B at the Σ13 (431)[-111] STGB in bcc Mo, lowest-energy site, one solute atom per 1.01 nm²
functional: r2SCAN
shortest B-Mo distance from the solute: 2.18 angstrom
Bader charge of the B solute: -1.01 e
V_Voronoi of the B solute: 11.5 Å^3